Computed values

When Zr segregant at the Σ3 (112)[1-10] STGB in bcc Mo (one segregated atom for every 0.73 nm² of boundary) is calculated with r2SCAN (remark: this method missed its lab check), the segregation energy from a substitutional site in bulk Mo (negative if bound) (most stable site) is -0.06 eV.